Computed values

| compound | system | functional | remark | energy of the initial state relative to the neutral dangling bond alone, H2 in the gas and a hole at the valence edge of Si [eV] |
|---|---|---|---|---|
| Si_2O≡Si dangling bond near the Si(001)/HfSiO4 interface | 0.7 Å into the Si from interface 1, the upper (001) face of Si against HfSiO4, total charge +1, reaction: Si-H + H in a bond of the channel → bare Si + H2 | HISS | one path at one site in one model; the reactants have a lower arrangement; the same calculation in HSE06 missed its lab check | -0.82 |